| Formula | Symmetry | Theory | CIELAB lightness L* | CIE 1976 a* coordinate | Yellowness (b*) | CIELAB chroma C* |
|---|---|---|---|---|---|---|
| La₈SnBi₃Te₄ | R3̄m | r2SCAN+rVV10 | 65 | -1 | 0.00 | 2 |
| Mg3Pd2Ag2 | C2/m | r2SCAN | 91 | -2 | 22 | 22 |